Calculated properties

a collision-limit estimate on ωB97M(2)//PBE0-D3(BJ) gives the gas-phase reaction Ru(CO)4(PMe3) → Ru(CO)3(PMe3) + CO (remark: not checked against measurements) a log10 of an upper bound on the high-pressure rate constant in s⁻¹ (200 °C) of 2.2, a log10 of an upper bound on the high-pressure rate constant in s⁻¹ (300 °C) of 5.2 and a log10 of an upper bound on the high-pressure rate constant in s⁻¹ (400 °C) of 7.2.

a collision-limit estimate on ωB97M-V//PBE0-D3(BJ) gives the gas-phase reaction ZnCl(NHtBu) → ZnCl + NHtBu (remark: not checked against measurements) a log10 of an upper bound on the high-pressure rate constant in s⁻¹ (200 °C) of -16.6, a log10 of an upper bound on the high-pressure rate constant in s⁻¹ (300 °C) of -10.4 and a log10 of an upper bound on the high-pressure rate constant in s⁻¹ (400 °C) of -6.1.